Simulation summary

| Compound | Case | Functional | Remark | Harmonic frequency ω [cm-1] | ω$_{harm}$ (D in place of H) [cm-1] |
|---|---|---|---|---|---|
| α-cristobalite SiO2(101) with 4.9 single silanols per nm² | band of the O-H stretch of weakly hydrogen-bonded OH bonded to Si (the higher in wavenumber of 2 such; one mode per cell) at the reacting site before the step O-HfBr3* + NH3 → O-HfBr2(NH2)* + HBr (earlier: HfBr4 binds at O-H and loses Br as HBr), 1.6 nm² cell | r2SCAN+rVV10 | such values missed their lab check in r2SCAN+rVV10 | 3779 | 2753 |